Simulation summary

With r2SCAN with HSE06 band edges, we obtain for fluorine substituting for oxygen in Ba$_3$Nb$_2$O$_2$(PO$_4$)$_4$ [P$\bar{1}$, No. 2] (site 2i at 0.23 0.57 0.6) (remark: further charges may be stable) a trap depth E$_c$ − E$_t$ (+/0) of 1.20 eV.
Calculations on tsumoite (bismuth monotelluride) with r2SCAN+SOC (remark: The undoped crystal's own electrons and holes change the coefficient by 10 μV/K or more up to 10²⁰ per cm³ at 300 K, up to 10²⁰ at 600 K and up to 10²⁰ at 900 K, and the second set's often at heavier doping and lower temperature too. Those values, of which some even have their sign reversed, hang on the overlap, and on giving electrons and holes the same relaxation time. r2SCAN can close a real gap. HSE06 gives these bands no gap) yield a thermoelectric power of the undoped crystal at 300 K with density-of-states scattering of 28 μV K⁻¹, a thermoelectric power of the undoped crystal at 600 K with density-of-states scattering of -11 μV K⁻¹ and a thermoelectric power of the undoped crystal at 900 K with density-of-states scattering of -32 μV K⁻¹.
Calculations on Li$_4$Ba$_2$TlBi$_3$ [P$\bar{4}$m2, No. 115] with r2SCAN+rVV10 yield an electric field gradient V$_{zz}$ at Ba of 5.92 ×10²¹ V/m², an electric field gradient asymmetry η at the barium nucleus of 0.18, a Ba NQCC (absolute value) of 33.8 MHz and a highest pure quadrupole resonance frequency of barium of 17.0 MHz.
With r2SCAN with HSE06 band edges, we obtain for a nitrogen self-interstitial in YSc$_5$N$_6$ [C2/m, No. 12] (remark: further charges may be stable) an unpaired electron number in the q = +3 state of 0.00.
With r2SCAN+rVV10, we obtain for Sr$_2$MgIr [R3m, No. 160] an electric field gradient V$_{zz}$ at Ir of 6.61 ×10²¹ V/m² and an electric field gradient asymmetry η at the iridium nucleus of 0.00.
Calculations on Li$_7$Cu$_2$N$_3$ [R$\bar{3}$m, No. 166] with r2SCAN shifted to the HSE06 gap yield a direct-transition absorption coefficient α(589 nm) of 11 per μm.
With r2SCAN, we obtain for amorphous W-Zr (25 at.% Zr, balance W) (remark: a learned potential made the glass) a Young modulus of 125.706 GPa.
With r2SCAN+SOC, we obtain for Ba$_2$ZnSbP [P2$_1$/m, No. 11] (remark: The undoped crystal's own electrons and holes change the coefficient by 10 μV/K or more up to 10¹⁸ per cm³ at 600 K and up to 10¹⁹ at 900 K, and the second set's often at heavier doping and lower temperature too. Those values hang on the gap, and on giving electrons and holes the same relaxation time. r2SCAN usually makes a gap too narrow. HSE06 gives these bands a gap of 0.92 eV) an intrinsic carrier concentration n$_i$ at T = 300 K of 9.6e+13 cm⁻³.
With r2SCAN, we obtain for Co$_3$Ni$_3$Ir [P6$_3$/m, No. 176] an electric field gradient V$_{zz}$ at Ir of -3.61 ×10²¹ V/m², an electric field gradient asymmetry η at the iridium nucleus of 0.00, an Ir NQCC (absolute value) of 71.2 MHz and a highest pure quadrupole resonance frequency of iridium of 35.6 MHz.
With r2SCAN, we obtain for MnZn$_{15}$ [P$\bar{6}$m2, No. 187] a Young modulus of 111 GPa and a universal elastic anisotropy (A$_U$) of 0.07.
With DD-RSH-CAM, we obtain for a selenium vacancy in antimony triselenide [C2/m, No. 12] (site 4i at 0.12 0 0.96) (remark: further charges may be stable) a trap level E$_t$ − E$_v$ (2+/0) of 0.54 eV and a trap depth E$_c$ − E$_t$ (2+/0) of 0.19 eV.
Calculations on TaIrZn2 [Pmmn] with r2SCAN yield an Ir NQCC (absolute value) of 412 MHz and a highest pure quadrupole resonance frequency of iridium of 209 MHz.
Calculations on Co$_8$Ir [I4/mmm, No. 139] with r2SCAN+SOC yield a magnetic anisotropy constant K of -1.50 MJ/m³ and a magnetic anisotropy ΔE of -0.12 meV per magnetic atom.
Calculations on CoCrS$_2$ [P$\bar{4}$m2, No. 115] with r2SCAN+rVV10 yield a Co RMS displacement per axis at 0 K of 0.045 Å, a Cr RMS displacement per axis at 0 K of 0.044 Å and a S RMS displacement per axis at 0 K of 0.051 Å.
Calculations on UB2O6 [C2/c] (at 300 K) with r2SCAN+rVV10 yield a percent of heat-carrying phonon scattering due to four-phonon processes of 9 and a wave-like tunneling share of κ$_L$ in percent of 6.
With r2SCAN, we obtain for La2HfIr4Ge3 [P-4m2] a Hf NQCC (absolute value) of 685 MHz and a highest pure quadrupole resonance frequency of hafnium of 147 MHz.